Relaxed structures from a DFT study of perovskite BaZrO3 with 1 Y for Zr and 1 interstitial H in 8 formula units; lowest arrangement found, stress-free

They can include metastable forms, forms that only their symmetry keeps from distorting, and reference structures, such as a clean host or a free molecule. Many lattices were held, and may come from another functional. Learned potentials proposed many of the starting structures, and made any amorphous part.

A crystal, started in the perovskite structure (8 Ba, 1 H, 24 O, 1 Y and 7 Zr atoms), loosely relaxed in PBEsol with the lattice free:
41
Lattice="8.4609 0.0002 0.0033 0.0002 8.3371 0.0178 0.0033 0.0179 8.4287" pbc="T T T"
O 2.116 1.633 0.019
O 6.334 2.235 0.021
O 6.352 6.084 0.031
Ba 4.308 8.264 0.035
Ba 8.375 8.268 0.041
O 2.096 6.608 0.088
O 2.097 4.115 1.783
Zr 2.11 2.06 2.01
O 6.331 8.322 1.983
O 0.003 2.05 2.091
O 4.218 2.083 2.107
Zr 6.341 2.082 2.11
O 4.238 6.226 2.106
Zr 6.339 6.22 2.127
Zr 2.111 6.262 2.128
O 8.444 6.254 2.133
O 6.357 4.151 2.292
O 2.124 0.012 2.489
O 2.123 5.825 4.128
O 6.349 1.924 4.226
O 2.106 2.322 4.201
Ba 4.246 4.175 4.24
Ba 8.435 4.184 4.245
O 6.329 6.383 4.219
Ba 4.332 8.29 4.226
Ba 8.34 8.283 4.214
H 2.098 1.333 4.412
O 2.085 0.172 5.694
O 6.303 4.162 6.172
Zr 6.344 2.085 6.344
Zr 6.342 6.244 6.336
O 8.384 6.247 6.326
Y 2.113 6.319 6.297
O 4.227 2.058 6.37
O 8.463 2.135 6.389
O 4.303 6.338 6.356
O 6.383 0.014 6.483
Zr 2.114 2.101 6.487
O 2.155 4.098 6.639
Ba 4.262 4.225 8.428
Ba 8.433 4.229 8.425

A crystal, started in the perovskite structure (Ba8YZr7HO24), loosely relaxed in PBEsol with the lattice free:
{"group": "Pm", "cell": {"a": 8.315, "b": 8.504, "c": 8.389, "beta": 90.12}, "sites": [["Ba", "2c", 0.4978, 0.2436, 0.5048], ["Ba", "2c", 0.5076, 0.2466, 0.0044], ["Ba", "2c", 0.9924, 0.2234, 0.5054], ["Ba", "2c", 0.9968, 0.2486, 0.0013], ["H", "1b", 0.0572, 0.5, 0.4964], ["O", "1a", 0.0002, 0, 0.738], ["O", "1a", 0.23, 0, 0.0046], ["O", "1a", 0.2641, 0, 0.5036], ["O", "1a", 0.4979, 0, 0.7739], ["O", "1a", 0.4995, 0, 0.2347], ["O", "1a", 0.7354, 0, 0.5024], ["O", "1a", 0.7662, 0, 0.0056], ["O", "1a", 0.9999, 0, 0.2711], ["O", "1b", 0.0071, 0.5, 0.2029], ["O", "1b", 0.0128, 0.5, 0.8058], ["O", "1b", 0.1781, 0.5, 0.5013], ["O", "1b", 0.3027, 0.5, 0.0042], ["O", "1b", 0.4872, 0.5, 0.6888], ["O", "1b", 0.4999, 0.5, 0.305], ["O", "1b", 0.7089, 0.5, 0.0143], ["O", "1b", 0.8349, 0.5, 0.4917], ["O", "2c", 0.2518, 0.2498, 0.754], ["O", "2c", 0.2536, 0.2512, 0.2536], ["O", "2c", 0.748, 0.241, 0.7507], ["O", "2c", 0.7499, 0.2492, 0.2562], ["Y", "1b", 0.7523, 0.5, 0.7483], ["Zr", "1a", 0.2504, 0, 0.2514], ["Zr", "1a", 0.2505, 0, 0.7569], ["Zr", "1a", 0.747, 0, 0.7564], ["Zr", "1a", 0.7481, 0, 0.2525], ["Zr", "1b", 0.2519, 0.5, 0.7628], ["Zr", "1b", 0.2529, 0.5, 0.2427], ["Zr", "1b", 0.7545, 0.5, 0.2556]]}

A crystal, started in the perovskite structure (8 Ba, 1 H, 24 O, 1 Y and 7 Zr atoms), relaxed in PBEsol with the lattice free:
41
Lattice="8.4111 0.0001 -0.0269 0.0001 8.4405 0.0076 -0.0268 0.0076 8.3605" pbc="T T T"
Ba 0.004 4.248 0.012
Ba 8.405 8.412 -0.005
O 1.785 2.045 0.056
O 4.211 2.063 1.686
O 8.391 6.286 1.892
O 2.146 4.23 2.02
O 6.24 4.226 2.026
Zr 2.084 6.334 2.04
Zr 6.292 6.335 2.011
O 6.363 8.44 2.017
Zr 2.107 2.111 2.087
Zr 6.272 2.112 2.05
O 4.194 6.379 2.141
O 2.03 8.433 2.137
O 8.393 2.168 2.341
Ba 4.204 4.342 4.046
O 5.904 2.116 4.109
O 2.625 2.165 4.106
Ba 8.384 4.271 4.113
O 1.957 6.279 4.127
O 6.404 6.337 4.109
Ba 4.17 8.349 4.104
Ba 8.377 8.343 4.063
H 4.029 2.196 5.401
O 8.287 1.924 5.727
O 4.187 6.149 6.1
O 6.096 0.008 6.218
Y 1.936 2.106 6.245
Zr 6.385 2.108 6.197
O 6.469 4.222 6.193
Zr 2.063 6.335 6.229
Zr 6.281 6.336 6.216
O 2.287 8.374 6.198
O 1.828 4.298 6.316
O 8.361 6.533 6.328
O 4.221 2.303 6.375
O 6.537 2.119 8.271
Ba 4.147 4.278 8.32
O 6.134 6.32 8.3
O 2.199 6.386 8.337
Ba 4.148 8.434 8.286

A crystal, started in the perovskite structure (8 Ba, 1 H, 24 O, 1 Y and 7 Zr atoms), relaxed in r2SCAN+rVV10 with the lattice free:
41
Lattice="8.4474 -0.0003 -0.0166 -0.0003 8.477 0.0051 -0.0166 0.0051 8.3874" pbc="T T T"
Ba 0.006 4.272 0.003
Ba 0 8.448 0.006
O 1.809 2.089 0.053
O 4.229 2.097 1.717
O 8.427 6.336 1.928
O 6.295 4.243 2.04
O 2.123 4.251 2.049
Zr 2.093 6.361 2.044
Zr 6.321 6.36 2.025
O 6.355 8.476 2.038
Zr 2.114 2.121 2.088
Zr 6.298 2.121 2.066
O 4.212 6.381 2.127
O 2.066 8.468 2.104
O 8.423 2.148 2.339
O 2.59 2.149 4.107
O 5.939 2.124 4.138
Ba 8.428 4.294 4.125
Ba 4.206 4.353 4.081
O 1.993 6.336 4.135
O 6.415 6.362 4.127
Ba 4.191 8.376 4.107
Ba 8.422 8.397 4.099
H 4.113 2.159 5.45
O 8.332 2.014 5.777
O 4.214 6.258 6.139
O 6.212 0.007 6.24
Zr 6.426 2.119 6.23
O 6.418 4.239 6.23
Zr 2.081 6.363 6.248
Zr 6.314 6.362 6.24
O 2.21 8.409 6.24
Y 1.962 2.119 6.259
O 1.957 4.317 6.297
O 8.406 6.471 6.336
O 4.251 2.227 6.415
O 6.556 2.125 8.31
Ba 4.177 4.285 8.341
O 6.197 6.355 8.334
Ba 4.177 8.462 8.324
O 2.19 6.387 8.362

A crystal, started in the perovskite structure (8 Ba, 1 H, 24 O, 1 Y and 7 Zr atoms), relaxed in LDA with the lattice free:
41
Lattice="8.339 0.0025 -0.0342 0.0025 8.3785 0.01 -0.0341 0.0099 8.2937" pbc="T T T"
Ba 0.003 4.214 0.017
Ba 8.333 8.352 -0.007
O 1.762 2.013 0.061
O 4.174 2.046 1.658
O 8.322 6.24 1.858
Zr 6.22 2.098 2.026
O 2.134 4.198 1.997
O 6.186 4.196 2.01
Zr 2.07 6.288 2.026
Zr 6.239 6.29 1.991
O 6.318 8.38 1.99
Zr 2.094 2.097 2.078
O 4.16 6.34 2.135
O 2.011 8.373 2.142
O 8.325 2.159 2.326
Ba 4.18 4.316 4.013
Ba 8.306 8.282 4.025
O 5.845 2.097 4.066
O 2.634 2.159 4.085
Ba 8.31 4.241 4.076
O 1.924 6.219 4.097
O 6.361 6.297 4.074
Ba 4.139 8.29 4.077
H 3.935 2.191 5.327
O 8.208 1.915 5.649
O 4.147 6.101 6.038
Zr 6.315 2.097 6.136
O 6.413 4.196 6.134
O 2.273 8.318 6.135
O 6.032 0.012 6.171
Y 1.906 2.092 6.203
Zr 2.043 6.291 6.182
Zr 6.225 6.293 6.165
O 4.175 2.299 6.3
O 1.8 4.267 6.29
O 8.288 6.498 6.288
O 6.479 2.114 8.199
Ba 4.103 4.244 8.243
O 6.06 6.27 8.229
Ba 4.107 8.38 8.217
O 2.192 6.357 8.271
